First-principles data

| crystal | space group | system | method | remark | result |
|---|---|---|---|---|---|
| ordered Hf₀.₂₅Ti₀.₇₅O₂ | Cm, no. 8 | neutral vacancy on the O sublattice (site 3 of 8), 36-atom cell | DFT (r2SCAN) | doubtful | total magnetic moment per cell 0.445 Bohr magnetons; highest spin moment of any atom 0.087 Bohr magnetons |
| CoN2O2I | Pnma | neutral N vacancy (site 1 of 2), 48-atom cell | r2SCAN+D3(BJ) | - | total magnetic moment per cell 3 Bohr magnetons; highest spin moment of any atom 1.992 Bohr magnetons |
| VNbO₅ | Pnma, no. 62 | Ru substitutional on vanadium, 1 in 4 | vdW-DF-cx | - | total magnetic moment per cell 0.991 Bohr magnetons; highest spin moment of any atom 0.488 Bohr magnetons |
| CrCsTe₂ | R3m, no. 160 | neutral antisite Cr on the Te sublattice (site 1 of 2), 28-atom cell | r2SCAN+rVV10 | - | total magnetic moment per cell 29 Bohr magnetons; highest spin moment of any atom 4.162 Bohr magnetons |
| pyrite-type GeN₂ | Pa-3, no. 205 | Ni substitutional on N, 1 in 16 | DFT (PBEsol) | - | total magnetic moment per cell 1 Bohr magnetons; highest spin moment of any atom 0.335 Bohr magnetons |
| HfKO₃ | C2/m, no. 12 | neutral vacancy on the K sublattice, 40-atom cell | r2SCAN+D3(BJ) | - | total magnetic moment per cell 1 Bohr magnetons; highest spin moment of any atom 0.180 Bohr magnetons |
| ordered MgGe₀.₅Si₀.₅N₂ | Pmn2₁, no. 31 | Bi substitutional on Si, 1 in 4 | DFT (PBEsol) | - | total magnetic moment per cell 0.926 Bohr magnetons; highest spin moment of any atom 0.199 Bohr magnetons |
| Ga₂In₄P₅As | Cm, no. 8 | neutral vacancy on the In sublattice (site 1 of 4), 36-atom cell | DFT (LDA) | doubtful: the moment doesn't fit the electron count, so bands are partly filled on this k-mesh | total magnetic moment per cell 0.889 Bohr magnetons; highest spin moment of any atom 0.507 Bohr magnetons |
| CaOF | C2/m | N substituting for O, 1 in 8 | DFT (PBEsol) | - | total magnetic moment per cell 1 Bohr magnetons; highest spin moment of any atom 0.353 Bohr magnetons |
| Bi4Ta2O11 | P-1 | Ge substituting for Bi (site 3 of 4), 1 in 8 | SCAN+rVV10 | - | total magnetic moment per cell 0.999 Bohr magnetons; highest spin moment of any atom 0.356 Bohr magnetons |
| BiTiSe₂ | P-6m2, no. 187 | neutral vacancy on the Bi sublattice, 36-atom cell | DFT (r2SCAN) | doubtful | total magnetic moment per cell 6.732 Bohr magnetons |
| ZnCaO₂ | P3₁21, no. 152 | Ag substitutional on Zn, 1 in 9 | r2SCAN+D4 | - | total magnetic moment per cell 1 Bohr magnetons; highest spin moment of any atom 0.276 Bohr magnetons |
| AgC₄N₃ | Ima2, no. 46 | Hg substitutional on Ag, 1 in 4 | rVV10 | doubtful | total magnetic moment per cell 0.333 Bohr magnetons; highest spin moment of any atom 0.099 Bohr magnetons |
| Cu3P2O8 | R3 | Sn substituting for P (site 1 of 2), 1 in 4 | DFT (LDA) | not the ground state; doubtful: the moment doesn't fit the electron count, so bands are partly filled on this k-mesh | total magnetic moment per cell 2.455 Bohr magnetons; highest spin moment of any atom 0.574 Bohr magnetons |
| GaBNP | - | neutral vacancy on the N sublattice in a sheet, 32-atom cell | PBEsol+D3 | - | total magnetic moment per cell 1 Bohr magnetons; highest spin moment of any atom 0.575 Bohr magnetons |
| TiCu₃LiTe₄ | P-43m, no. 215 | Mn substitutional on Li, 1 in 4 | DFT (LDA) | - | total magnetic moment per cell 4.001 Bohr magnetons; highest spin moment of any atom 3.575 Bohr magnetons |